First-principles data

| compound | symmetry | case | method | DOS within ~0.4 eV of EF [states/eV per atom] |
|---|---|---|---|---|
| Al4W | Cm | - | DFT-HSE06 | 0.241 |
| Al3AgNi | I4mm | - | DFT-r2SCAN | 0.399 |
| Ti2Se | C2/m | - | mBEEF | 0.865 |
| PdPtRhNb | I-4m2 | neutral Nb_Pd, calculated in a cell of 32 atoms | mTASK | 0.518 |